Computed values

Crystal  Method  Remark  Result  experimental value
Cr contact on α-Ga2O3(0001)  r2SCAN with HSE06 band edges  this method failed its lab check  Ec − EF at the interface 0.39 eV; EF − Ev at the interface 4.24 eV  -
YSi2(001) [I41/amd] on top of Zn2SnO4(001) [Imma] [spinel (100)]  r2SCAN+rVV10 with HSE06 band edges  this method failed a lab check: a barrier's change between two metals on one substrate  Ec − EF at the interface 0.04 eV; EF − Ev at the interface 2.78 eV  -
PdSn contact on 3C-SiC(110)  r2SCAN with HSE06 band edges  this method failed its lab check  Ec − EF at the interface 0.51 eV; EF − Ev at the interface 1.71 eV  -
amorphous B0.8Sc0.2O1.5 on Ge  r2SCAN with hybrid band edges  a learned potential made the glass; this method failed its lab check  conduction band offset (B0.8Sc0.2O1.5 relative to Ge) 4.499 eV; valence band offset (hole barrier) 3.667 eV  -
I-4 Ti3Ge(100) on Fm-3m NaH(100)  r2SCAN+rVV10 with HSE06 band edges  this method failed a lab check: a barrier's change between two metals on one substrate  Ec − EF at the interface 1.43 eV; EF − Ev at the interface 3.47 eV  -
NiGe on GaAs(110)  r2SCAN with HSE06 band edges  this method failed a lab check: a barrier's change between two contacts on one III–V crystal; this method failed a lab check: a barrier's change between two nitrides or other such compounds on Si or Ge  Ec − EF at the interface 0.67 eV; EF − Ev at the interface 0.56 eV  -
Nb contact on ZnTe(110)  r2SCAN with HSE06 band edges  this method failed a lab check: a barrier's change between two contacts on one III–V crystal; this method failed a lab check: a barrier's change between two nitrides or other such compounds on Si or Ge  Ec − EF at the interface 0.93 eV; EF − Ev at the interface 1.03 eV  -
Re(0001) on Nb2O5(111) (B-type pentoxide structure)  r2SCAN+rVV10 with HSE06 band edges  -  Ec − EF at the interface 0.60 eV  -
Co2Si contact on GaN(0001)  r2SCAN with HSE06 band edges  this method failed its lab check  Ec − EF at the interface 0.55 eV; EF − Ev at the interface 2.60 eV  -
Er3Si5 on Si(001), with segregated B  r2SCAN with HSE06 band edges  this method failed its lab check; 4f levels left out  Ec − EF at the interface 0.14 eV; EF − Ev at the interface 0.98 eV  -
Gd contact on 6H-SiC(000-1)  r2SCAN with HSE06 band edges  this method failed its lab check; 4f levels left out  Ec − EF at the interface 1.99 eV; EF − Ev at the interface 0.92 eV  -
CuZn contact on ZnO(000-1)  r2SCAN with HSE06 band edges  this method failed its lab check  Ec − EF at the interface -0.16 eV; EF − Ev at the interface 2.66 eV  -
Ni2Si contact on β-Ga2O3(001)  r2SCAN with HSE06 band edges  this method failed its lab check  Ec − EF at the interface 0.28 eV; EF − Ev at the interface 3.91 eV  -
PtSi contact on InGaAs2(110)  r2SCAN with HSE06 band edges  this method failed a lab check: a barrier's change between two contacts on one III–V crystal; this method failed a lab check: a barrier's change between two nitrides or other such compounds on Si or Ge  Ec − EF at the interface -0.05 eV; EF − Ev at the interface 0.56 eV  -
VSi2 on Si(001)  r2SCAN with HSE06 band edges  this method failed its lab check  Ec − EF at the interface 0.65 eV; EF − Ev at the interface 0.46 eV  VSi2 on Si: Schottky barrier for electrons 0.65 eV (n-type)
TaC(100) [Fm-3m] on top of As2S3(010) [P21/c]  r2SCAN+rVV10 with HSE06 band edges  this method failed a lab check: a barrier's change between two metals on one substrate  Ec − EF at the interface 0.77 eV; EF − Ev at the interface 1.93 eV  -